Q: What does transition-state theory on optB88-vdW//r2SCAN+rVV10 give for the reaction MeSH → SMe* + H* (by S-H scission, opening one of the surface's Si-O bonds; MeSH = methanethiol) on amorphous SiO2 surface bearing 4.1 OH groups per nm² (10 Pa gas pressure, 1.45 nm² cell) (remark: r2SCAN+rVV10 missed its lab check on sticking probabilities; a lower path may exist; one patch of a glass that a learned potential made; the slab has a lower form; with estimated vibrations)?
A: The log10 of the rate constant of the reaction from the adsorbed state in s⁻¹ (250 °C) is -4.6.

Q: What does transition-state theory on rev-vdW-DF2//r2SCAN+rVV10 give for the reaction Ru(tmm)(CO)3 → Ru(tmm)(CO)2* + CO (Ru(tmm)(CO)3 = tricarbonyl(trimethylenemethane)ruthenium) at a full inhibitor layer of butyltrihydroxysilane (bound by Si(nBu)(OH)3 + NH2* → SiC4H11O3* + NH3; 3.4 per nm²), less one molecule per cell, on amorphous Si3N4 with surface densities of 4.3 NH2 and 4.3 NH per nm² (10 Pa gas pressure, 1.16 nm² cell) (remark: not checked against measurements; its edge-sharing tetrahedra may be unusually reactive; one patch of a glass that a learned potential made; the reference layer relaxed to a lower form; the slab has a lower form; with estimated vibrations)?
A: The log10 of the rate constant of the reaction from the adsorbed state in s⁻¹ (250 °C) is -8.3.

Q: What does transition-state theory on rev-vdW-DF2//r2SCAN+rVV10 give for the reaction O-[C4H12NSi]* + Mo(NMe2)4 → O-Mo(NMe2)3* + [C4H12NSi]NMe2 (Mo(NMe2)4 = tetrakis(dimethylamido)molybdenum) at a full inhibitor layer of bis(dimethylamino)dimethylsilane (bound by SiMe2(NMe2)2 + H* → SiC4H12N* + C2H7N; 1.8 per nm²) on amorphous Al2O3 surface bearing 7.2 OH groups per nm² (10 Pa gas pressure, 1.11 nm² cell) (remark: not checked against measurements; an unconfirmed saddle; its electronic state is in doubt; one patch of a glass that a learned potential made; the slab has a lower form; with estimated vibrations)?
A: The log10 of the rate constant of the reaction from the adsorbed state in s⁻¹ (250 °C) is -16.8.

Q: What does transition-state theory on optB88-vdW//r2SCAN+rVV10 give for the reaction benzotriazole → C6H4N3* + H* (by C-H scission) on clean Ru(0001) (10 Pa gas pressure, 1.01 nm² cell) (remark: r2SCAN+rVV10 missed its lab check on sticking probabilities; with estimated vibrations)?
A: The log10 of the rate constant of the reaction from the adsorbed state in s⁻¹ (250 °C) is 5.8.

Q: What does transition-state theory on rev-vdW-DF2//r2SCAN+rVV10 give for the reaction O-H* + HfCp2Cl2 → O-Hf(C5H5)Cl2* + CpH (HfCp2Cl2 = dichlorobis(cyclopentadienyl)hafnium) at a full inhibitor layer of butanethiol (bound by BuSH + OH* → C4H9S* + H2O; 3.3 per nm²) on amorphous HfO2 surface bearing 6.7 OH groups per nm² (10 Pa gas pressure, 1.19 nm² cell) (remark: not checked against measurements; a surface atom is drawn up, over an unknown barrier; from a constrained structure, not a true saddle; one patch of a glass that a learned potential made; with estimated vibrations)?
A: The log10 of the rate constant of the reaction from the adsorbed state in s⁻¹ (250 °C) is -9.8.

Task: estimate the transition-state theory on optB88-vdW//r2SCAN+rVV10 result for the reaction Mo(CO)6 → Mo(CO)5* + CO* at a full inhibitor layer of methanethiol (bound by MeSH → CH3S* + ½ H2; 7.8 per nm²), less one molecule per cell, on clean Mo(110) (10 Pa gas pressure, 1.54 nm² cell) (remark: not checked against measurements; from a constrained structure, not a true saddle; other bonds change too; the inhibitors move aside, over an unknown barrier; with estimated vibrations).
Answer: log10 of the rate constant of the reaction from the adsorbed state in s⁻¹ (250 °C) -10.1

Q: What does transition-state theory on optB88-vdW//r2SCAN+rVV10 give for the reaction Mo(C6H6)2 → Mo(C6H6)* + C6H6* at a full inhibitor layer of acetic acid (bound by AcOH → C2H3O2* + ½ H2; 7.4 per nm²) on clean W(110) (10 Pa gas pressure, 1.48 nm² cell) (remark: not checked against measurements; a surface atom is drawn up, over an unknown barrier; from a constrained structure, not a true saddle; includes a rearrangement of the surface; its electronic state is in doubt; the inhibitors move aside, over an unknown barrier; with estimated vibrations)?
A: The log10 of the rate constant of the reaction from the adsorbed state in s⁻¹ (250 °C) is -74.9.

Task: estimate the transition-state theory on rev-vdW-DF2//r2SCAN+rVV10 result for the reaction O-H* + Ru(tmm)(CO)3 → O-Ru(CO)3(tmm·H)* (Ru(tmm)(CO)3 = tricarbonyl(trimethylenemethane)ruthenium) at a full inhibitor layer of acetic acid (bound by AcOH + OH* → C2H3O2* + H2O; 3.4 per nm²) on amorphous WO3 with 4.1 OH per nm² (a model of tungsten's native oxide) (1.46 nm² cell, gas at 10 Pa) (remark: not checked against measurements; an unconfirmed saddle; one patch of a glass that a learned potential made; with estimated vibrations).
Answer: log10 of the rate constant of the reaction from the adsorbed state in s⁻¹ (250 °C) 0.2